Simulation summary

## LuTlSe2 (R-3m), neutral Cu interstitial, 28-atom cell
DFT (LDA) results
calculated largest E_g near the Fermi energy: 0.891 eV
calculated ε(lowest unoccupied) − ε(highest occupied): 0.000 eV